Simulation summary

HSE06 hybrid DFT gives Na on Al's site in alpha-Al2O3 (R-3c) (charge -1, spin 1/2, about C1 symmetry, nucleus: O with 4 Al at 1.87 to 2.00 Å, 2.78 Å from the atom with the most spin) a principal ¹⁷O hyperfine value (smallest in size) of 0.58 MHz, a principal ¹⁷O hyperfine value (middle in size) of 0.60 MHz, a principal ¹⁷O hyperfine value (largest in size) of -9.59 MHz and a core-polarization part of the isotropic ¹⁷O hyperfine coupling of 2.59 MHz. HSE06 hybrid DFT gives Au replacing Ga (AuGa) in monoclinic Ga₂O₃ (charge -1, spin 1/2, on the Ga site with 6 O at a mean 2.00 Å, about C1 symmetry, nucleus: O with 2 Ga at 1.80 Å and 1 Au at 2.09 Å, 2.09 Å from the atom with the most spin) a principal ¹⁷O hyperfine value (smallest in size) of -70.9 MHz, a principal ¹⁷O hyperfine value (middle in size) of -71.1 MHz, a principal ¹⁷O hyperfine value (largest in size) of -110 MHz and a core-polarization part of the isotropic ¹⁷O hyperfine coupling of 9.40 MHz. HSE06 hybrid DFT predicts that the H–Al complex (Hᵢ–Al(Ti)) in rutile TiO₂ (charge +1, spin 1/2, about C1 symmetry, nucleus: O with 2 Ti at 1.86 to 2.06 Å and 1 Al at 1.90 Å, 2.66 Å from the atom with the most spin) has a principal ¹⁷O hyperfine value (smallest in size) of -1.31 MHz, a principal ¹⁷O hyperfine value (middle in size) of -1.59 MHz, a principal ¹⁷O hyperfine value (largest in size) of -17.0 MHz and a core-polarization part of the isotropic ¹⁷O hyperfine coupling of 4.21 MHz. HSE06 hybrid DFT predicts that the W–Sn complex (WHf–SnHf) in monoclinic HfO₂ (charge +1, spin 1/2, about C1 symmetry, nucleus: O with 1 W at 2.01 Å and 2 Hf at 2.17 to 2.24 Å, 2.01 Å from the atom with the most spin) has a principal ¹⁷O hyperfine value (smallest in size) of 6.20 MHz, a principal ¹⁷O hyperfine value (middle in size) of 7.58 MHz, a principal ¹⁷O hyperfine value (largest in size) of -12.5 MHz and a core-polarization part of the isotropic ¹⁷O hyperfine coupling of 3.00 MHz. HSE06 hybrid DFT predicts that the vacancy–F complex (VO–FO) in Hf1 O4 Si1 (I4₁/amd, No. 141) (charge -2, spin 1/2, about Cs symmetry, nucleus: O with 1 Si at 1.64 Å and 2 Hf at 2.05 to 2.32 Å, 2.32 Å from the atom with the most spin, mean of 2 alike) has a principal ¹⁷O hyperfine value (smallest in size) of 0.05 MHz, a principal ¹⁷O hyperfine value (middle in size) of 0.36 MHz, a principal ¹⁷O hyperfine value (largest in size) of -8.03 MHz and a core-polarization part of the isotropic ¹⁷O hyperfine coupling of 1.70 MHz. HSE06 hybrid DFT gives vanadium replacing Zr in m-ZrO₂ (charge -1, spin 1, about C1 symmetry, nucleus: O with 1 V at 2.02 Å and 2 Zr at 2.03 to 2.13 Å, 2.02 Å from the atom with the most spin) a principal ¹⁷O hyperfine value (smallest in size) of -1.19 MHz, a principal ¹⁷O hyperfine value (middle in size) of 1.47 MHz, a principal ¹⁷O hyperfine value (largest in size) of 3.07 MHz and a core-polarization part of the isotropic ¹⁷O hyperfine coupling of -0.19 MHz. HSE06 hybrid DFT gives the Zr–S complex (ZrSi–SO) in α-quartz SiO₂ (charge +1, spin 1/2, about C1 symmetry, nucleus: O with 2 Si at 1.60 to 1.62 Å, 3.05 Å from the atom with the most spin, the higher in isotropic coupling's size of 2 such) a principal ¹⁷O hyperfine value (smallest in size) of 1.82 MHz, a principal ¹⁷O hyperfine value (middle in size) of 1.87 MHz, a principal ¹⁷O hyperfine value (largest in size) of -10.5 MHz and a core-polarization part of the isotropic ¹⁷O hyperfine coupling of 3.21 MHz. HSE06 hybrid DFT gives Si on Hf's site next to a vacancy of O in HfZrO4 (Pc) (polar orthorhombic phase, Hf and Zr in alternate (001) planes, charge +1, spin 1/2, on the O site with 2 Hf and 2 Zr at a mean 2.19 Å, about C1 symmetry, nucleus: O with 2 Hf at 2.14 to 2.20 Å and 2 Zr at 2.15 to 2.26 Å, 2.2 Å from the atom with the most spin) (remark: this charge is never the stable one) a principal ¹⁷O hyperfine value (smallest in size) of -7.08 MHz, a principal ¹⁷O hyperfine value (middle in size) of -7.44 MHz, a principal ¹⁷O hyperfine value (largest in size) of -18.3 MHz and a core-polarization part of the isotropic ¹⁷O hyperfine coupling of 1.84 MHz. HSE06 hybrid DFT predicts that Sn on Y's site in cubic Y2O3 (Ia-3) (charge 0, spin 1/2, on the Y site with 6 O at a mean 2.28 Å, about S6 symmetry, nucleus: O with 3 Y at 2.26 to 2.33 Å and 1 Sn at 2.27 Å, 2.27 Å from the atom with the most spin, mean of 6 alike) (remark: this charge is never the stable one) has a principal ¹⁷O hyperfine value (smallest in size) of -62.7 MHz, a principal ¹⁷O hyperfine value (middle in size) of -62.9 MHz, a principal ¹⁷O hyperfine value (largest in size) of -96.6 MHz and a core-polarization part of the isotropic ¹⁷O hyperfine coupling of 8.19 MHz.